First-principles data

| formula | symmetry | method | remark | formation energy referenced to the P21/c phases of SnGeS$_2$ and SnGeSe$_2$ [meV atom⁻¹] |
|---|---|---|---|---|
| Sn$_4$Ge$_4$SeS$_7$ | P1 | MACE-MPA-0 (machine-learned potential) | doubtful: it includes the strain energy of another functional's geometry | 2.024 |